Simulation summary

At the DFT-r2SCAN level, CuMn₂As₂O₈ (space group P-1) (in the CuZn₂As₂O₈ lattice) (remark: without LO-TO splitting) shows a highest zone-center phonon frequency of 858 cm⁻¹.
According to SOGGA, In₅As₄Sb (space group I-4m2) (ε_[001] = +0.8%, uniaxial) (remark: without LO-TO splitting) has a highest zone-center phonon frequency of 219 cm⁻¹.
According to r2SCAN+D3(BJ), Sb₂Se₂Te (space group R-3m) (P = 3 GPa) (remark: without LO-TO splitting) has a highest zone-center phonon frequency of 206 cm⁻¹.
According to DFT-PBEsol, Zr₈Co₂CuNi (space group P422) (remark: without LO-TO splitting) has a highest zone-center phonon frequency of 219 cm⁻¹.